DFT results

At the HSE06 level, Cd2P3Cl in C2/c shows a clamped-ion dielectric permittivity ε(∞) of 7.12, a refraction index of 2.67, a birefringence Δn of 0.226, a reflectivity below the band gap of 0.207 and an electronic polarizability volume of 21.7 Å³ per formula unit.
According to r²SCAN, Ca3TaN3 in Cmcm, no. 63 has a clamped-ion dielectric permittivity ε(∞) of 8.70, an ionic part of the relative permittivity of 9.42, a refraction index of 2.95, a birefringence Δn of 1.533, a reflectivity below the band gap of 0.244 and an electronic polarizability volume of 20.5 Å³ per formula unit.
At the r²SCAN level, SrHfO3 in R-3c (remark: has imaginary modes) shows a clamped-ion dielectric permittivity ε(∞) of 4.08, a refraction index of 2.02, a birefringence Δn of 0.027, a reflectivity below the band gap of 0.114, an electronic polarizability volume of 8.28 Å³ per formula unit and a highest infrared-active longitudinal optical mode frequency of 718 cm-1.
According to r2SCAN and r2SCAN+rVV10, YPSe3S in P-1 has a clamped-ion dielectric permittivity ε(∞) of 5.75, an ionic part of the relative permittivity of 2.94, a refraction index of 2.40, a birefringence Δn of 0.369, a reflectivity below the band gap of 0.169 and an electronic polarizability volume of 22.9 Å³ per formula unit.
According to HSE06, LiYMo3O8 in P3m1, no. 156 has a clamped-ion dielectric permittivity ε(∞) of 5.11, a refraction index of 2.26, a birefringence Δn of 0.530, a reflectivity below the band gap of 0.150 and an electronic polarizability volume of 22.1 Å³ per formula unit.
At the r²SCAN level, Sr3HoRhO6 in R-3c, no. 167 shows a clamped-ion dielectric permittivity ε(∞) of 4.43, an ionic part of the relative permittivity of 8.76, a refraction index of 2.10, a birefringence Δn of 0.189, a reflectivity below the band gap of 0.126 and an electronic polarizability volume of 19.8 Å³ per formula unit.
At the r²SCAN level, alpha-Y2NCl3 shows a clamped-ion dielectric permittivity ε(∞) of 4.00, an ionic part of the relative permittivity of 7.14, a refraction index of 2.00, a birefringence Δn of 0.096, a reflectivity below the band gap of 0.111 and an electronic polarizability volume of 15.7 Å³ per formula unit.
At the r²SCAN level, C-type Lu2Si2O7 shows a clamped-ion dielectric permittivity ε(∞) of 3.10, an ionic part of the relative permittivity of 5.36, a refraction index of 1.76, a birefringence Δn of 0.063, a reflectivity below the band gap of 0.076 and an electronic polarizability volume of 13.6 Å³ per formula unit. In the lab, Lu2Si2O7 (C2/m) shows a refractive index of 1.74 (Ce-doped).
At the HSE06 level, Ca5ZnO6 in C2/m, no. 12 shows a clamped-ion dielectric permittivity ε(∞) of 3.53, a refraction index of 1.88, a birefringence Δn of 0.005, a reflectivity below the band gap of 0.093 and an electronic polarizability volume of 17.1 Å³ per formula unit.
According to r²SCAN, Ba2ScAlO5 in Cm (remark: has imaginary modes) has a clamped-ion dielectric permittivity ε(∞) of 3.72, a refraction index of 1.93, a birefringence Δn of 0.017, a reflectivity below the band gap of 0.101, an electronic polarizability volume of 15.9 Å³ per formula unit and a highest infrared-active longitudinal optical mode frequency of 834 cm-1.
At the HSE06 level, ZnNiO2 in R-3m, no. 166 shows a clamped-ion dielectric permittivity ε(∞) of 4.67, a refraction index of 2.16, a birefringence Δn of 0.009, a reflectivity below the band gap of 0.135 and an electronic polarizability volume of 4.97 Å³ per formula unit.
At the HSE06 level, K3V(O2)4 in I-42m, no. 121 shows a clamped-ion dielectric permittivity ε(∞) of 2.70, a refraction index of 1.64, a birefringence Δn of 0.026, a reflectivity below the band gap of 0.059 and an electronic polarizability volume of 14.7 Å³ per formula unit.
At the r2SCAN+U and HSE06 level, NiCr2GeO6 in R3, no. 146 shows a clamped-ion dielectric permittivity ε(∞) of 4.72, an ionic part of the relative permittivity of 5.78, a refraction index of 2.17, a birefringence Δn of 0.012, a reflectivity below the band gap of 0.137 and an electronic polarizability volume of 12.8 Å³ per formula unit.
At the r2SCAN+U and HSE06 level, SrLaMnNbO6 in Pc, no. 7 shows a clamped-ion dielectric permittivity ε(∞) of 4.45, an ionic part of the relative permittivity of 26.4, a refraction index of 2.11, a birefringence Δn of 0.024, a reflectivity below the band gap of 0.127 and an electronic polarizability volume of 16.9 Å³ per formula unit.
According to HSE06, MoPO4 in Cmcm, no. 63 has a clamped-ion dielectric permittivity ε(∞) of 3.51, a refraction index of 1.87, a birefringence Δn of 0.100, a reflectivity below the band gap of 0.092 and an electronic polarizability volume of 7.72 Å³ per formula unit.
According to r2SCAN and PBEsol+U, PdCrGeO6 in P42nm, no. 102 has a clamped-ion dielectric permittivity ε(∞) of 14.5, an ionic part of the relative permittivity of 10.8, a refraction index of 3.81, a birefringence Δn of 0.419, a reflectivity below the band gap of 0.341 and an electronic polarizability volume of 17.2 Å³ per formula unit.
At the HSE06 level, orthorhombic CaH2 shows a clamped-ion dielectric permittivity ε(∞) of 4.04, a refraction index of 2.01, a birefringence Δn of 0.041, a reflectivity below the band gap of 0.113 and an electronic polarizability volume of 4.25 Å³ per formula unit.
At the r2SCAN+U and HSE06 level, Mg3V4(PO4)6 in P-1, no. 2 shows a clamped-ion dielectric permittivity ε(∞) of 3.12, an ionic part of the relative permittivity of 5.04, a refraction index of 1.77, a birefringence Δn of 0.041, a reflectivity below the band gap of 0.077 and an electronic polarizability volume of 40.2 Å³ per formula unit.
At the HSE06 level, Ba2NbWO6 in Fm-3m shows a clamped-ion dielectric permittivity ε(∞) of 8.98, a refraction index of 3.00, a birefringence Δn of 0.000, a reflectivity below the band gap of 0.250 and an electronic polarizability volume of 24.1 Å³ per formula unit.
According to HSE06, gamma-Sr3WO6 has a clamped-ion dielectric permittivity ε(∞) of 3.77, a refraction index of 1.94, a birefringence Δn of 0.014, a reflectivity below the band gap of 0.102 and an electronic polarizability volume of 16.4 Å³ per formula unit.
At the HSE06 level, Sr2VWO6 in C2/m shows a clamped-ion dielectric permittivity ε(∞) of 7.71, a refraction index of 2.78, a birefringence Δn of 1.143, a reflectivity below the band gap of 0.221 and an electronic polarizability volume of 20.3 Å³ per formula unit.
According to r²SCAN, Ag2HgSiSe2S2 in C2, no. 5 has a clamped-ion dielectric permittivity ε(∞) of 7.66, an ionic part of the relative permittivity of 6.38, a refraction index of 2.77, a birefringence Δn of 0.120, a reflectivity below the band gap of 0.220 and an electronic polarizability volume of 31.5 Å³ per formula unit.
According to r2SCAN+rVV10 and HSE06, beta-ReCl4 in P2/c, no. 13 has a clamped-ion dielectric permittivity ε(∞) of 4.36, an ionic part of the relative permittivity of 1.30, a refraction index of 2.09, a birefringence Δn of 0.408, a reflectivity below the band gap of 0.124 and an electronic polarizability volume of 15.0 Å³ per formula unit.
At the r²SCAN level, Li2C2O4 in P21/c, no. 14 shows a clamped-ion dielectric permittivity ε(∞) of 2.52, an ionic part of the relative permittivity of 6.31, a refraction index of 1.59, a birefringence Δn of 0.194, a reflectivity below the band gap of 0.052 and an electronic polarizability volume of 6.19 Å³ per formula unit.
At the HSE06 level, AgMg2WO6 in P1, no. 1 shows a clamped-ion dielectric permittivity ε(∞) of 5.69, a refraction index of 2.39, a birefringence Δn of 0.615, a reflectivity below the band gap of 0.168 and an electronic polarizability volume of 16.6 Å³ per formula unit.
At the r²SCAN level, CaTaF7 in P21/m, no. 11 shows a clamped-ion dielectric permittivity ε(∞) of 2.45, an ionic part of the relative permittivity of 7.64, a refraction index of 1.56, a birefringence Δn of 0.030, a reflectivity below the band gap of 0.049 and an electronic polarizability volume of 8.44 Å³ per formula unit.
At the r²SCAN level, Ta2Pt3Se8 in Pbam shows a clamped-ion dielectric permittivity ε(∞) of 11.6, an ionic part of the relative permittivity of 2.61, a refraction index of 3.41, a birefringence Δn of 0.312, a reflectivity below the band gap of 0.299 and an electronic polarizability volume of 56.5 Å³ per formula unit.
According to r²SCAN, K2SiO2(NH2)2 in P21/c, no. 14 has a clamped-ion dielectric permittivity ε(∞) of 2.59, an ionic part of the relative permittivity of 4.33, a refraction index of 1.61, a birefringence Δn of 0.010, a reflectivity below the band gap of 0.054 and an electronic polarizability volume of 10.3 Å³ per formula unit.
At the r2SCAN and r2SCAN+rVV10 level, Cu2InGaTe4 in I-4, no. 82 shows a clamped-ion dielectric permittivity ε(∞) of 11.6, an ionic part of the relative permittivity of 2.02, a refraction index of 3.40, a birefringence Δn of 0.036, a reflectivity below the band gap of 0.298 and an electronic polarizability volume of 42.2 Å³ per formula unit.
According to r2SCAN+U and HSE06, BaMnO3 in P63cm has a clamped-ion dielectric permittivity ε(∞) of 4.53, an ionic part of the relative permittivity of 18.8, a refraction index of 2.13, a birefringence Δn of 0.494, a reflectivity below the band gap of 0.130 and an electronic polarizability volume of 8.89 Å³ per formula unit.
According to HSE06, Ag3NiF7 in C2/m, no. 12 has a clamped-ion dielectric permittivity ε(∞) of 8.93, a refraction index of 2.99, a birefringence Δn of 2.682, a reflectivity below the band gap of 0.248 and an electronic polarizability volume of 25.5 Å³ per formula unit.
At the r²SCAN level, ZnGaAlSe4 in I-4, no. 82 shows a clamped-ion dielectric permittivity ε(∞) of 6.14, an ionic part of the relative permittivity of 2.84, a refraction index of 2.48, a birefringence Δn of 0.030, a reflectivity below the band gap of 0.181 and an electronic polarizability volume of 25.6 Å³ per formula unit.